formula  theory  nearest surface Al distance from adsorbate C [Å]  C–H bond length in the adsorbate [Å]
CH$_{2}$ on Al-terminated NiAl(100)  rev-vdW-DF2  2.01  1.10